First-principles data

With PBEsol ΔSCF on r²SCAN+rVV10 geometries, we obtain for a surface Ni atom (bonded to 5 Si; 0.1 Å below the surface's top heavy atom; one of 4 alike) of bare NiSi(010), in the setting Pnma, whose b is the shortest axis (remark: its lab check passed, but had no case like this; the thin slab distorts; the surface is metastable, as it has a lower form) a XPS chemical shift of Ni 2p3/2 from the substrate component of -0.87 eV.
With HSE06 hybrid DFT, we obtain for F on O's site in amorphous In-Ga-Zn oxide (In:Ga:Zn = 1:4:1) (at an O site originally bonded to Ga at 1.81 Å, Ga at 1.87 Å, Zn at 1.94 Å, Fermi level at the conduction band minimum, against ½F2 and ½O2) (remark: a learned potential made the glass; not checked against measurements; one site in one model) a defect formation energy E^f[X^q] for q = +1 of -0.12 eV and a defect formation energy E^f[X^q] for q = -1 of 0.92 eV.
Calculations on the reaction C4H10O3P* + H* → BuPO3H2 at a full inhibitor layer of butylphosphonic acid (bound by BuPO3H2 + OH* → PC4H10O3* + H2O; 5.4 per nm²) on a-Al2O3 (7.2 OH/nm²) (1.11 nm² periodic slab model) with transition-state theory on ωB97M-V//r²SCAN+rVV10 (remark: r2SCAN+rVV10 missed its lab check on layers' densities and losses; a higher saddle may lie on the way; one patch of a glass that a learned potential made; the slab has a lower form) yield an Arrhenius activation energy for the forward reaction (250 °C) of 1.15 eV and a log10 of the forward rate coefficient in s⁻¹ at 250 °C of 1.9.
Calculations on the bond scission of adsorbed CH3 that gives CH2* and H* on rhodium (111) with rev-vdW-DF2 yield a breaking C-H bond distance at the TS of 1.58 Å, a magnitude of the TS imaginary frequency with the slab atoms held fixed of 795 cm⁻¹, a net atomic Bader charges summed over the adsorbate in the transition state of -0.20 e and a zero-point energy contribution to the forward activation barrier of -0.12 eV.
Calculations on silicon at the Σ5 (210)[001] symmetric tilt grain boundary in fcc copper (A = 0.86 nm² per solute) with RPBE (remark: the same calculation in r2SCAN missed its lab check) yield an E_seg at the most favorable segregation site, relative to a substitutional site in bulk Cu (negative if bound) of -0.35 eV.
Calculations on the Langmuir–Hinshelwood step N2H4* + F* → NH2NH* + HF* on the (111) surface of Ir precovered with 11.6 F per nm² (periodic surface cell of 1.03 square nanometres) with optB88-vdW//rev-vdW-DF2 (remark: the same calculation in rev-vdW-DF2 missed its lab check on clean surfaces' barriers) yield a ΔEa,app (covered − clean), with gas-phase reference states of -1.75 eV.
Calculations on tetragonal ZrPd2 [I4/mmm, #139] with RPBE + Boltzmann transport with electron-phonon scattering (remark: the same calculation in r2SCAN missed its lab check; the lattice has imaginary phonons at 295 K in one or more functionals) yield an electrical resistivity due to phonon scattering at 295 K, current along a of 14.6 μΩ-cm, a ρph along the c axis at 295 K of 26.0 μΩ-cm, a phonon-limited electrical resistivity at 295 K from the direction-averaged conductivity of 17.1 μΩ-cm and an electron mean free path λ at 295 K, from the ρλ product and the phonon-limited resistivity of 7.59 nm.
Calculations on the aqueous equilibrium [Ag(NH2OH)(H2O)2]⁺ + NH2OH ⇌ [Ag(NH2OH)2(H2O)2]⁺ (ligand, in any protonation state: hydroxylamine) with r²SCAN-D4/SMD//B3LYP-D4 with 12 explicit outer waters (remark: the same calculation in ωB97M-V/SMD missed its lab check; the method's mean absolute error on like measurements is 1.9 log units) yield a binding constant expressed as log10 K at 25 °C of 2.4.
Calculations on an O atom (bonded to 2 In and 2 Ga; 3.23 Å from the defect) at interstitial H (charge -1; as H on metal; nearest metals In at 1.8 Å, In at 2.0 Å, Ga at 2.8 Å, In at 3.0 Å and In at 3.6 Å) in a-InGaO (In:Ga = 1:2) with r2SCAN meta-GGA (remark: not checked against measurements; a learned potential made the glass; usually not the lowest form at this charge; includes a lasting rearrangement of the glass; without the cell's charged background, about 0.2 eV higher per unit of positive charge; with the core hole its sign may differ) yield an initial-state ΔBE(O 1s) vs. the O mean in the defect-free film of 0.28 eV and a ΔEB(O 1s, initial state) with respect to the same site in the defect-free cell of -0.37 eV.
With rev-vdW-DF2, we obtain for an adatom of Cl on free-standing monolayer PdS2 (pentagonal) (remark: not checked against measurements) an E^f[D^0] with Cl2(g) as the reservoir of -0.06 eV.
With HSE06 + Boltzmann transport with a constant mean free path, we obtain for hexagonal PbNbS2 [P6_3/mmc, #194] (r2SCAN lattice parameters and atomic positions) (remark: the same calculation in r2SCAN missed its lab check; so anisotropic that a polycrystal's value can lie far from the mean) an apparent carrier concentration from the magnitude of the mean Hall coefficient at 295 K of 0.606 ×10²² cm⁻³ and a ratio of Hall mobility to mean free path (in nm) at 295 K of 4.49 cm²/Vs.
With ωB97M-V/SMD//B3LYP-D4 with no outer waters, we obtain for the aqueous conversion of [Ni(P2O7)(H2O)4]²⁻ (octahedral, triplet, ligand bound by 2 phosphoryl O) to [Ni(P2O7)(H2O)5]²⁻ (octahedral, triplet, ligand bound by 1 phosphoryl O) (balanced by liquid water; ligand, in any protonation state: pyrophosphate) (remark: not checked against measurements) a standard Gibbs energy difference (products − reactants) at 25 °C of 31.4 kJ mol⁻¹.